Crystal, Functional, Remark, Result
single tungsten atom on the (111) face of gold, transition-state theory on RPBE with r2SCAN+rVV10's prefactor, "the same calculation in r2SCAN+rVV10 missed its lab check on barriers; the adatom is metastable, as it's lower once it enters or rearranges the surface; the prefactor is assumed, and may be tenfold off; only a scale, as the barrier is under 3 kT", rate per path of the adatom exchange mechanism with a surface-layer atom at 25 °C 9.1e+10 s⁻¹; rate per path of the adatom exchange mechanism with a surface-layer atom at 100 °C 1.7e+11 s⁻¹; rate per path of the adatom exchange mechanism with a surface-layer atom at 250 °C 3.3e+11 s⁻¹; rate per path of the adatom exchange mechanism with a surface-layer atom at 400 °C 4.8e+11 s⁻¹
single Mo adatom on Pt-substituted Ta(110) (Pt in 1/4 of the top layer), transition-state theory on PBEsol with r2SCAN+rVV10's prefactor, "not checked against measurements; the added element's arrangement is assumed; the prefactor is assumed, and may be tenfold off", rate per path of the adatom exchange mechanism with a surface-layer atom at 25 °C 2e-09 s⁻¹; rate per path of the adatom exchange mechanism with a surface-layer atom at 100 °C 4.4e-05 s⁻¹; rate per path of the adatom exchange mechanism with a surface-layer atom at 250 °C 3.8 s⁻¹; rate per path of the adatom exchange mechanism with a surface-layer atom at 400 °C 2100 s⁻¹
single Ir atom adsorbed on Cu(100) at a biaxial strain of −3%, transition-state theory on r2SCAN+rVV10, "not checked against measurements; the prefactor is assumed, and may be tenfold off", rate per path of the adatom exchange mechanism with a surface-layer atom at 25 °C 0.015 s⁻¹; rate per path of the adatom exchange mechanism with a surface-layer atom at 100 °C 11 s⁻¹; rate per path of the adatom exchange mechanism with a surface-layer atom at 250 °C 21000 s⁻¹; rate per path of the adatom exchange mechanism with a surface-layer atom at 400 °C 1.4e+06 s⁻¹
a single Mo adatom on Ag(110), transition-state theory on RPBE with r2SCAN+rVV10's prefactor, "the same calculation in r2SCAN+rVV10 missed its lab check on barriers; the adatom is metastable, as it's lower once it enters or rearranges the surface; the prefactor is assumed, and may be tenfold off", rate per path of the adatom exchange mechanism with a surface-layer atom at 25 °C 1.6e+10 s⁻¹; rate per path of the adatom exchange mechanism with a surface-layer atom at 100 °C 4.7e+10 s⁻¹; rate per path of the adatom exchange mechanism with a surface-layer atom at 250 °C 1.6e+11 s⁻¹
single Ru adatom on Pd-substituted Co(0001) (Pd in 1/4 of the top layer), transition-state theory on RPBE, "not checked against measurements; the added element's arrangement is assumed; the prefactor is assumed, and may be tenfold off", rate per path of the adatom exchange mechanism with a surface-layer atom at 25 °C 5.4e-12 s⁻¹; rate per path of the adatom exchange mechanism with a surface-layer atom at 100 °C 3.6e-07 s⁻¹; rate per path of the adatom exchange mechanism with a surface-layer atom at 250 °C 0.12 s⁻¹; rate per path of the adatom exchange mechanism with a surface-layer atom at 400 °C 130 s⁻¹
a single Cu adatom on one layer of pseudomorphic Ag on Mo(110), transition-state theory on RPBE with r2SCAN+rVV10's prefactor, "not checked against measurements; the clean slab's structure differs between functionals; the added element's arrangement is assumed; the prefactor is assumed, and may be tenfold off", rate per path of the adatom exchange mechanism with a surface-layer atom at 25 °C 3700 s⁻¹; rate per path of the adatom exchange mechanism with a surface-layer atom at 100 °C 220000 s⁻¹; rate per path of the adatom exchange mechanism with a surface-layer atom at 250 °C 2.2e+07 s⁻¹; rate per path of the adatom exchange mechanism with a surface-layer atom at 400 °C 2.9e+08 s⁻¹
single Ru adatom on a pseudomorphic Co monolayer on Ru(0001), transition-state theory on RPBE with PBEsol's prefactor, "not checked against measurements; the adatom is metastable, as it's lower once it enters or rearranges the surface; it's partly embedded in the top layer; functionals disagree on its spin; the added element's arrangement is assumed; the prefactor is assumed, and may be tenfold off", rate per path of the adatom exchange mechanism with a surface-layer atom at 25 °C 5.4e+06 s⁻¹; rate per path of the adatom exchange mechanism with a surface-layer atom at 100 °C 8.8e+07 s⁻¹; rate per path of the adatom exchange mechanism with a surface-layer atom at 250 °C 2.1e+09 s⁻¹; rate per path of the adatom exchange mechanism with a surface-layer atom at 400 °C 1.3e+10 s⁻¹
single Ru adatom on Sb-substituted W(110) (Sb in 1/4 of the top layer), transition-state theory on PBEsol with r2SCAN+rVV10's prefactor, "not checked against measurements; the adatom is metastable, as it's lower once it enters or rearranges the surface; the adatom is partly embedded, or the surface buckles under it; the added element's arrangement is assumed; the prefactor is assumed, and may be tenfold off; only a scale, as the barrier is under 3 kT", rate per path of the adatom exchange mechanism with a surface-layer atom at 400 °C 2.1e+11 s⁻¹
single cobalt atom on the (100) face of rhodium, transition-state theory on PBEsol with r2SCAN+rVV10's prefactor, "the same calculation in r2SCAN+rVV10 missed its lab check on barriers; the prefactor is assumed, and may be tenfold off", rate per path of the adatom exchange mechanism with a surface-layer atom at 25 °C 5.8e-09 s⁻¹; rate per path of the adatom exchange mechanism with a surface-layer atom at 100 °C 8.8e-05 s⁻¹; rate per path of the adatom exchange mechanism with a surface-layer atom at 250 °C 5.2 s⁻¹; rate per path of the adatom exchange mechanism with a surface-layer atom at 400 °C 2300 s⁻¹
isolated Al adatom on Al(100), transition-state theory on r2SCAN+rVV10, "this method missed its lab check on barriers; the prefactor is assumed, and may be tenfold off", rate per path of the adatom exchange mechanism with a surface-layer atom at 25 °C 7e+08 s⁻¹; rate per path of the adatom exchange mechanism with a surface-layer atom at 100 °C 4.6e+09 s⁻¹; rate per path of the adatom exchange mechanism with a surface-layer atom at 250 °C 4e+10 s⁻¹; rate per path of the adatom exchange mechanism with a surface-layer atom at 400 °C 1.3e+11 s⁻¹
a single Ir adatom on Ir(111) with Au in a quarter of its top layer, transition-state theory on RPBE with r2SCAN+rVV10's prefactor, "not checked against measurements; the added element's arrangement is assumed; the prefactor is assumed, and may be tenfold off", rate per path of the adatom exchange mechanism with a surface-layer atom at 25 °C 4.4e-08 s⁻¹; rate per path of the adatom exchange mechanism with a surface-layer atom at 100 °C 0.00042 s⁻¹; rate per path of the adatom exchange mechanism with a surface-layer atom at 250 °C 14 s⁻¹; rate per path of the adatom exchange mechanism with a surface-layer atom at 400 °C 4700 s⁻¹
single ruthenium atom on the (0001) face of magnesium, transition-state theory on r2SCAN+rVV10, "this method missed its lab check on barriers; the adatom is metastable, as it's lower once it enters or rearranges the surface; a lower route may have been missed; functionals disagree on its spin; the prefactor is assumed, and may be tenfold off", rate per path of the adatom exchange mechanism with a surface-layer atom at 25 °C 3.1e+09 s⁻¹; rate per path of the adatom exchange mechanism with a surface-layer atom at 100 °C 1.2e+10 s⁻¹; rate per path of the adatom exchange mechanism with a surface-layer atom at 250 °C 5.5e+10 s⁻¹
"Ir/Ti(0001) (single adatom, 3% biaxial tensile strain)", transition-state theory on RPBE with PBEsol's prefactor, "not checked against measurements; the prefactor is assumed, and may be tenfold off", rate per path of the adatom exchange mechanism with a surface-layer atom at 25 °C 4.1e-10 s⁻¹; rate per path of the adatom exchange mechanism with a surface-layer atom at 100 °C 9.7e-06 s⁻¹; rate per path of the adatom exchange mechanism with a surface-layer atom at 250 °C 0.94 s⁻¹; rate per path of the adatom exchange mechanism with a surface-layer atom at 400 °C 540 s⁻¹